Calculated properties

Compound	Case	Functional	Remark	Relaxation volume (charge 0) [Å³]	Slope of the formation energy with tensile biaxial strain in the (001) plane (charge 0, minimum over orientations) [meV/%]	Slope of the formation energy with tensile biaxial strain in the (001) plane (charge 0, maximum over orientations) [meV/%]	Slope of the formation energy with tensile strain under uniaxial stress along [110] (charge 0, minimum over orientations) [meV/%]	Slope of the formation energy with tensile strain under uniaxial stress along [110] (charge 0, maximum over orientations) [meV/%]
sphalerite-type cadmium telluride	Cd vacancy, charge-state-specific ground-state geometry	HSE06	not checked against measurements	-5.8	-16	62	-8	46